First-principles data

the reaction SiH3-H + OH⁻ in water with N(CH3)4⁺, breaking the Si-H bond (1 M pre-complexed etchant, +3 explicit H2O, associative route) was studied in PBE0-D3(BJ)/SMD//B3LYP-D4 (remark: this method missed its lab check; no saddle was found, so a constrained structure stands in for it), where its ΔG(isolated reactants → transition state 2) for cleavage of the Si–H bond at 25 °C equals 45.5 kJ mol⁻¹.

The reaction O-WCl4* + H2O2 → O-WCl3(OOH)* + HCl (co-reactant's ligand exchange; following O-H* + WCl5 → O-WCl4* + HCl; the grafted W is bonded to one O and one OH of the surface) on α-cristobalite SiO2(101) with 4.9 single silanols per nm² (1.63 nm² cell) was studied in r2SCAN+rVV10 (remark: not checked against measurements), where its adsorption energy prior to reaction, negative for binding equals -1.27 eV, its reaction energy with both reactants and products at infinite separation equals -0.07 eV, its overall reaction energy at the best site found, separated reactants to separated products equals -0.37 eV, its pre-desorption reaction energy, from separated reactants to adsorbed products equals -0.32 eV and its desorption energy E_des (gaseous product) equals 0.25 eV.

The reaction Si-O + NH3 → Si-NH2 + H-O of one molecule with one Si-O bond in a-ZrSiO4 (arithmetic mean across 3 typical bonds) was studied in rev-vdW-DF2 on r2SCAN+rVV10 geometries (remark: the same calculation in r2SCAN+rVV10 missed its lab check on reaction energies; a learned potential made the glass; the search is unsure in glasses with a metal), where its product-state energy with the free molecule plus empty glass as the zero of energy (negative = more stable) equals 1.05 eV.

Within PBEsol on rescaled r2SCAN geometries, a free-standing [110] nanowire (d = 0.57 nm) of OsAl (Pm-3m, cubic) (Al4Os4 per period, 8 atoms in total) (remark: not checked against measurements; partly reconstructed from the ideal cut) is found to have an excess energy with respect to bulk at 0 K of 1.654 eV per atom and an excess energy per unit nominal surface area at 0 K of 2.80 J m⁻².

Within PBEsol, Ti substituting for Si at the Σ5 (310)[001] symmetric tilt grain boundary in fluorite NiSi2 (one solute atom per 0.92 nm²) (remark: not checked against measurements; may depend strongly on the coverage; the fracture surfaces are metastable; the cut leaves faces that lie above the crystal's plain ones) is found to have a free-surface minus interface segregation energy per solute atom (Rice-Wang, negative = embrittling), with the most stable site on either fracture surface of 0.87 eV.

Within rev-vdW-DF2, the band of the umbrella of CH3 bonded to C (one mode per cell) at the reacting site before the step Et* → CH2=CH2* + H* (earlier: Et is adsorbed alone) on Ru(0001) (clean) (supercell cross-section 1.0 nm²) (remark: such values missed their lab check in r2SCAN+rVV10) is found to have a ν̃_harm of 1343 cm-1.

An O atom (of a hydroxyl; neighbours Ga at 1.97 Å (which has 5 O), Ga at 1.99 Å (6 O); H at 0.970 Å; 0.97 Å from the defect) at interstitial H (charge +1; as a hydroxyl; nearest metals Ga at 2.5 Å, Ga at 2.5 Å, Ga at 2.7 Å, Ga at 3.3 Å and Ga at 3.5 Å) in amorphous In-Ga oxide (In:Ga = 1:2) (1 eV broadening, energy scale calibrated to ZnO's measured peak) was studied in r2SCAN with half a core hole (remark: not checked against measurements; a learned potential made the glass), where its O K-edge absorption intensity at the top of peak 1 of 3 (as a cross section) equals 1.44 Mb, its maximum cross-section σ_max of O K-edge absorption peak 2 of 3 equals 1.13 Mb and its oxygen K-edge X-ray absorption cross section at peak 3 of 3 equals 0.51 Mb.

An O atom (bonded to 2 In and 1 Ga; 2.55 Å from the defect) at an O vacancy (charge 0; the missing O was bonded to 3 In and 1 Ga; nearest metals In at 1.7 Å, In at 2.3 Å, Ga at 2.5 Å, Ga at 2.8 Å and In at 2.8 Å) in amorphous In-Ga-Zn oxide (In:Ga:Zn = 2:3:1) was studied in r2SCAN (remark: not checked against measurements; a learned potential made the glass; with the core hole its sign may differ), where its initial-state O 1s binding energy relative to the average for oxygen in the defect-free film equals 0.26 eV and its O 1s binding energy shift in the initial-state approximation, relative to the same atom without the defect equals 0.40 eV.

Within PBEsol on HSE06 geometries, a gallium–scandium defect pair (Ga_Zr–Sc_Zr) in monoclinic zirconia (charge -1, spin 1/2, about C1 symmetry, nucleus: Zr with 7 O at 2.05 to 2.28 Å, 2.28 Å from the atom with the most spin) (remark: this charge is never the stable one; the isotropic part lacks core polarization) is found to have an axial hyperfine parameter b of ⁹¹Zr (defined by A∥ = a + 2b) of 0.44 MHz.

Within PBEsol, Pt₁ on H-passivated diamond(111) (one H per top C atom) (remark: the same calculation in r2SCAN+rVV10 missed its lab check on barriers; it has partly or wholly broken a bond of the surface) is found to have an adatom migration barrier for hopping in the most favorable direction of 1.520 eV.

Within r2SCAN, CdSe:Al (wurtzite, P63mc) with Al_Cd on 6.25% of the Cd sublattice, 1.1×10²¹ cm⁻³ (ordered neutral dopants, r2SCAN+rVV10 lattice parameters of the pristine host, spin-orbit coupling neglected) (remark: not checked against measurements) is found to have an EF − EC (rigid-band approximation, undoped host at the same electron concentration) of 1.498 eV and a Fermi-level density of states N(EF) for the same number of electrons in rigid host bands of 2.2e+21 per eV per cm³.

polar orthorhombic (Pca21) Hf0.75Zr0.25O2 with Sr on 6.25% of the cation sites and compensating vacancies on 3.12% of the O sites (zero stress, single Hf23Zr7Sr2O62 SQS, homogeneous polarization switching via the tetragonal phase) was studied in HSE06 on r2SCAN+rVV10 geometries (remark: not checked against measurements; the tetragonal structure is distorted), where its energy barrier to polarisation reversal, ΔEb equals 61.1 meV per formula unit.

Ca migration by the vacancy mechanism in Ta2AlC (P63/mmc) (starting from Ca on Al's site and a vacancy of Al, whose lowest pair has Ca moved to Ta's site) was studied in RPBE on r2SCAN geometries (remark: not checked against measurements; an upper bound; activation energies built on it missed their lab check), where its Em in the (001) plane equals 0.85 eV and its E_saddle,max (solute hops) − E_min (solute–vacancy pair) equals 0.64 eV.

In on Sn's site next to interstitial H in rutile SnO2 (P42/mnm) (charge +1, spin 1/2, about C1 symmetry, nucleus: H with 1 O at 0.98 Å, part of the defect, 3.47 Å from the atom with the most spin) was studied in r2SCAN on HSE06 geometries, where its ¹H isotropic hyperfine coupling constant equals 0.13 MHz, its ¹H dipolar hyperfine coupling T (A∥ = a_iso + 2T) equals 1.25 MHz and its spin-up minus spin-down electron count in the atom's Voronoi cell equals 0.000 electrons.

Within r2SCAN, Al-substituting Ti at the [001] symmetric tilt Σ5 (210) grain boundary in CsCl-type NiAl (0.73 nm² per solute atom) (remark: not checked against measurements; the host has moments that may be an artifact) is found to have a free-surface minus interface segregation energy per solute atom (Rice-Wang, negative = embrittling), with the solute at its as-cleaved surface site of 0.67 eV, a change in work of separation per unit area (solute left in its as-cleaved position) of 0.15 J m⁻² and a surface binding energy of the solute with respect to a substitutional site in bulk NiAl, solute left in place on cleavage, negative for binding of 0.00 eV.

The etch step (*Si)(*SiH)2Si(NH2) + HCl(g) → (*Si)(*SiH)SiCl(NH2) + *SiH2 (HCl breaking the Si-Si chain bond) on H-terminated Si(110) (one H per surface Si atom) (supercell cross-section 1.25 nm²) was studied in rev-vdW-DF2//r2SCAN+rVV10 (remark: r2SCAN+rVV10 missed its lab check on barriers), where its energy barrier from the adsorbed reactants to the transition state equals 1.57 eV, its ETS (relative to separated reactants) equals 1.15 eV and its energy barrier for the reverse reaction equals 0.38 eV.